HfZr4Zn (space group P4/mmm), (110) surface, 8.9 Å film | r²SCAN+SOC | WF: 3.96 eV
SnB2O3F2 (space group #157), two-dimensional structure, 3L | r²SCAN+rVV10 (remark: doubtful) | WF: 10.23 eV
Ti2Si (space group I4/mcm) | DFT-PBEsol | volume: 15.1 Å³ per atom
LaPdPt3Al3 (space group #10) | DFT-r2SCAN | average DOS within approximately ±0.4 eV of the Fermi level: 0.341 states/eV per atom | formation energy referenced to the R-3m phases of LaPt4Al3 and LaPd4Al3: 26.04 meV atom⁻¹
Zr2FeSi2 (space group #12), neutral vacancy on the Fe sublattice, 30 atoms/cell | DFT-r2SCAN | mean outward displacement of first-shell atoms from the defect site: -0.064 Å | maximum host-atom displacement: 0.112 Å
Ca4MgAg3 (space group #123), neutral Ag on the Mg site, 32 atoms/cell | SG4 | average DOS within approximately ±0.4 eV of the Fermi level: 0.719 states/eV per atom
Mn3Al10 (space group #194), substitutional Fe impurity at the Mn site, 1-in-6 replacement | TM | average DOS within approximately ±0.4 eV of the Fermi level: 0.448 states/eV per atom | spin polarization ratio near the Fermi energy: -1.24 % | net magnetic moment of the simulation cell (spin only): 8.261 μ_B | highest spin moment of any atom: 1.640 μ_B
(110) Ge2Si surface (space group #36), 11.8-Å-thick slab passivated with hydrogen | TASK | ionization potential: 4.52 eV
FeBiO4 (space group #65) | DFT-PBEsol (remark: doubtful) | arithmetic mean of the Voigt and Reuss shear moduli: 67.06 GPa | E_Hill: 174.8 GPa | Hill-averaged Poisson ratio: 0.304 | isotropic aggregate V_P: 5.564 km/s | shear sound speed (polycrystalline): 2.954 km/s | elastic Debye temperature θ_D: 431.2 K
(11-20) ScZrSnC surface (space group #187), slab thickness = 5.0 Å | DFT-r2SCAN | surface energy: 1.84 J/m2
Mg2ZrPt9 (space group #123), substitutional Pd impurity at the Pt site (site 1 of 4), 1-in-18 replacement | TM | average DOS within approximately ±0.4 eV of the Fermi level: 0.689 states/eV per atom
(110) Ti5Ru4Ga surface (space group #123), slab thickness = 6.5 Å | DFT-r2SCAN | surface energy: 2.43 J/m2
CuBSSe (space group #24) | PBEsol+D3(BJ) (remark: doubtful: it includes the strain energy of another functional's geometry) | ΔH_f: -0.28 eV atom⁻¹
SrAu2AgZn2 (space group #164), neutral Au on the Ag site, 36-atom supercell, referenced to the pure elements | DFT-PBEsol | formation energy: -0.20 eV
Cd3SnSe4 (space group I-42m), (100) surface, 12.5 Å film | N12 | conduction band minimum below the vacuum level: 4.38 eV
Zr2TaMoC4 (space group #1) | DFT-r2SCAN | a-axis length: 3.217 Å | lattice constant b: 5.565 Å | c-axis lattice parameter: 5.574 Å
CaInVF6 (space group #149), neutral interstitial O atom, 27 atoms/cell | DFT-HSE06 (remark: doubtful: the run may have ended in a false, metastable or unconverged electronic or spin state) | calculated maximum gap around the Fermi energy: 1.868 eV | calculated energy gap between occupied and unoccupied states: 0.000 eV | highest spin moment of any atom: 1.292 μ_B
SrZnGa2Sn (space group #44), neutral vacancy on the Ga sublattice (5-fold site), 25-atom supercell, referenced to the pure elements | PET-OMat-S (machine-learned potential) | formation energy: 0.82 eV
Y3PtPd2Sn3 (space group #189) | DFT-HSE06 | average DOS within approximately ±0.2 eV of the Fermi level: 0.275 states/eV per atom
Fe4Co3Ni9 (space group R-3m) | DFT-r2SCAN | average DOS within approximately ±0.4 eV of the Fermi level: 0.591 states/eV per atom | spin polarization ratio near the Fermi energy: -52.35 % | arithmetic mean of the Voigt and Reuss shear moduli: 85.13 GPa | E_Hill: 225.0 GPa | C11: 371.5 GPa | C12: 168.2 GPa
SnGeO4 (space group #65), substitutional Se impurity at the O site (next to 2 Ge and 1 Sn), 1-in-16 replacement | DFT-PBEsol | calculated maximum gap around the Fermi energy: 0.291 eV | calculated energy gap between occupied and unoccupied states: 0.291 eV
CoAu2Zn5 (space group I4/mmm), (100) surface, 5.9 Å film | DFT-PBEsol | WF: 4.65 eV
Sb4Te3 (space group #166) | DFT-r2SCAN | a-axis length: 4.319 Å | c-axis lattice parameter: 43.15 Å; vs expt.: a = 4.26, c = 41.55 Å (laitakarite type)
(101) Pr2O2Te surface (space group #139), slab thickness = 7.6 Å | DFT-PBEsol | surface energy: 0.84 J/m2
CsErS2 (space group #166) | DFT-r2SCAN | highest spin moment of any atom: 2.800 μ_B
(100) CdHg4S2Se3 surface (space group #119), slab thickness = 8.5 Å | DFT (LDA) | ionization potential: 5.67 eV
LaPdGa2Al4 (space group #123), neutral Ga on the Al site, 32-atom supercell, referenced to the pure elements | DFT-r2SCAN (remark: doubtful) | formation energy: 0.20 eV
V2NAs (space group #194), substitutional Sn impurity at the vanadium site, 1-in-16 replacement | r²SCAN+D3(BJ) | ΔE_sub: 5.78 eV
CrGa4 (space group #166), substitutional Co impurity at the Cr site, 1-in-5 replacement | DFT-HSE06 | ΔE_sub: -0.11 eV
NaAgCd2In2S6 (space group Pm) | PET-MAD-S 1.6 (machine-learned potential) | volume: 25.6 Å³ per atom
(11-20) La2CoCuO6 surface (space group #148), slab thickness = 8.2 Å | DFT-r2SCAN (remark: doubtful) | surface energy: 0.98 J/m2
InGa5As5Sb (space group Pm), neutral As interstitial, 24-atom cell, from the pure elements | DFT-HSE06 (remark: doubtful: it includes the strain energy of another functional's geometry) | formation energy: 3.32 eV